DFT-r2SCAN gives a (01-2) slab of ordered Hf₀.₁₂₅Ti₀.₈₇₅O₂ [P1, no. 1] a surface energy γ of 1.10 J m-2.